First-principles data

crystal; case; functional; remark; E_seg relative to a substitutional site in bulk MoSi2 (negative if bound) [eV]
Ti substituted for Si at the (211) twin boundary of C11b-type MoSi2; Si substitutional site, 2.0 Å off the boundary plane, 1 solute/0.85 nm²; r2SCAN; not checked against measurements; -0.37